Calculated properties

With HSE06 ΔSCF on r2SCAN geometries, we obtain for Ta incorporated on the Hf sublattice neighboring a vacant O site (TaHf–VO) in ordered Hf0.5Zr0.5O2 (Pc, monoclinic) (polar orthorhombic phase, Hf and Zr in alternate (001) planes, charge -1, on the O site with 2 Hf at 2.12 to 2.24 Å and 2 Zr at 2.15 to 2.26 Å, atom: Ta with 6 O at 1.96 to 2.63 Å, part of the defect) (remark: such values missed their lab check, which had only other elements; the frozen core may make Ta's shifts 10 to 20% too large) a Ta 4f core-level shift with respect to Ta_Hf in the +1 charge state of -3.36 eV.